First-principles data

formula & method & interface energy E$_{int}$ [J/m^2] \\
\hline
Er$_3$Si$_5$ on top of Si(001), with S segregation & r2SCAN & 0.57 \\
Ru on top of InGaAs$_2$(001) & r2SCAN & 1.26 \\